First-principles data

crystal & space group & system & method & remark & result \\
\hline
I$_{2}$KTl & R3m & +4.5% uniaxial strain along [11-20], other dimensions held & WC & - & energy relative to the unstrained cell 4.706 meV/atom; uniaxial stress, positive in tension 0.766 GPa \\
Ge$_{3}$Si$_{7}$ & R3m & +0.75% biaxial strain in the (0001) plane & r2SCAN-L & - & energy relative to the unstrained cell 0.981 meV/atom; mean in-plane stress, positive in tension 1.556 GPa \\
Ba2Ga2TaNbO10 & P-1 & +1.2% biaxial strain in the (001) plane & r²SCAN & - & energy relative to the unstrained cell 1.855 meV/atom; mean in-plane stress, positive in tension 1.710 GPa \\
MgAg2Al2 & C2/m & +3.6% biaxial strain in the (001) plane & r2SCAN+SOC & doubtful & energy relative to the unstrained cell 14.59 meV/atom \\
AlNbO$_{4}$ & P2/c & +1% biaxial strain in the (100) plane & LDA & - & energy relative to the unstrained cell 1.219 meV/atom; mean in-plane stress, positive in tension 2.329 GPa \\
InN$_{2}$Sc & Pmmn & -3% uniaxial strain along [001], other dimensions held & OFR2 & - & energy relative to the unstrained cell 13.19 meV/atom; uniaxial stress, positive in tension -11.86 GPa \\
Si$_{3}$Sn & P3m1 & +1.5% biaxial strain in the (0001) plane & r²SCAN & - & energy relative to the unstrained cell 6.012 meV/atom; mean in-plane stress, positive in tension 2.651 GPa \\
HgP$_{2}$ & Pna2$_{1}$ & +1.5% uniaxial strain along [001] & r²SCAN & - & energy relative to the unstrained cell 1.073 meV/atom; uniaxial stress, positive in tension 1.004 GPa \\
Au$_{2}$BrI & P$\bar{4}$2$_{1}$m & +0.5% uniaxial strain along [110] & r2SCAN+D3(BJ) & - & energy relative to the unstrained cell 0.041 meV/atom; uniaxial stress, positive in tension 0.087 GPa \\
As$_{2}$BaCa & P$\bar{6}$m2 & -1% uniaxial strain along [1-100] & PET-OMat-S+D3(BJ) (machine-learned potential) & - & energy relative to the unstrained cell 0.324 meV/atom; uniaxial stress, positive in tension -0.351 GPa \\
Ag2ZnSiO4 & Pc & -0.5% uniaxial strain along [001] & PBEsol & - & energy relative to the unstrained cell 0.045 meV/atom; uniaxial stress, positive in tension -0.225 GPa \\
SeTe$_{7}$Zn$_{8}$ & P3m1 & -3% biaxial strain in the (10-10) plane, other dimensions held & PET-OMAD-S (machine-learned potential) & - & energy relative to the unstrained cell 19.35 meV/atom; mean in-plane stress, positive in tension -4.070 GPa \\
AlAs$_{3}$Ga$_{3}$P & Amm2 & -0.75% biaxial strain in the (001) plane & GFN1-xTB (tight binding) & - & energy relative to the unstrained cell 0.668 meV/atom; mean in-plane stress, positive in tension -0.666 GPa \\
Si7C & Amm2 & +2.25% shear strain between [100] and [001] & HSE06 & - & energy relative to the unstrained cell 2.434 meV/atom; shear stress 1.992 GPa \\
CsH$_{5}$K$_{4}$ & C2/m & -1% biaxial strain in the (001) plane & LDA & - & energy relative to the unstrained cell 0.463 meV/atom; mean in-plane stress, positive in tension -0.351 GPa \\
GeSi$_{2}$ & P$\bar{3}$m1 & +1% biaxial strain in the (0001) plane, other dimensions held & Tersoff (force field) & - & energy relative to the unstrained cell 2.878 meV/atom; mean in-plane stress, positive in tension 2.167 GPa \\
Cd$_{2}$MgS$_{3}$ & P$\bar{3}$m1 & +3% biaxial strain in the (0001) plane & LDA & - & energy relative to the unstrained cell 14.23 meV/atom; mean in-plane stress, positive in tension 4.008 GPa \\
SiSn & Fmmm & +1.6% biaxial strain in the (010) plane & SevenNet-l3i5 (machine-learned potential) & - & energy relative to the unstrained cell 4.826 meV/atom; mean in-plane stress, positive in tension 1.623 GPa \\
I$_{4}$InK$_{2}$Na & P2/m & +1.5% uniaxial strain along [010], other dimensions held & mBEEF & - & energy relative to the unstrained cell 0.680 meV/atom; uniaxial stress, positive in tension 0.384 GPa \\
Ga2Se3 & I41md & +2.4% biaxial strain in the (001) plane & PET-OMAD-S (machine-learned potential) & - & energy relative to the unstrained cell 6.426 meV/atom; mean in-plane stress, positive in tension 1.497 GPa \\
As$_{4}$In$_{5}$Sb & R3m & -1.5% uniaxial strain along [11-20] & PBEsol & - & energy relative to the unstrained cell 1.155 meV/atom; uniaxial stress, positive in tension -0.902 GPa \\
Ag$_{2}$CaMg$_{2}$ & I4/mmm & -1% biaxial strain in the (100) plane & HSE06 & doubtful: the k-mesh, or the interpolation on it, may be too coarse & energy relative to the unstrained cell -0.308 meV/atom; mean in-plane stress, positive in tension 0.270 GPa \\
CaFe$_{2}$Si$_{2}$ & I4/mmm & +2% uniaxial strain along [100] & HSE06 & doubtful & energy relative to the unstrained cell 2.167 meV/atom; uniaxial stress, positive in tension 1.981 GPa \\
Cd$_{3}$Se$_{2}$Te & P3m1 & +1.5% biaxial strain in the (0001) plane & rSCAN & - & energy relative to the unstrained cell 3.087 meV/atom; mean in-plane stress, positive in tension 1.145 GPa \\